Simulation summary

At the DFT (r2SCAN) level, RbSrCl3 in Pnma shows a high-frequency dielectric constant of 2.46.
At the DFT (r2SCAN) level, Tl2Sn2Te3 in C2/m shows a high-frequency dielectric constant of 21.99.
According to DFT (r2SCAN), BeHfF6 in R-3 has a high-frequency dielectric constant of 2.24, a wavenumber of the softest optical phonon of 99 cm-1, a wavenumber of the highest vibrational mode at the Brillouin zone center with TO–LO splitting of 680 cm-1, a total width of the hyperbolic bands of 103 cm-1 and an ω_min of the polar optical modes of 171 cm-1.
At the DFT (r2SCAN) level, Na2Si(O2)3 in P321 shows a high-frequency dielectric constant of 2.52, a wavenumber of the softest optical phonon of 28 cm-1, a wavenumber of the highest vibrational mode at the Brillouin zone center with TO–LO splitting of 975 cm-1 and a 1/ε∞ − 1/ε_0 of 0.248.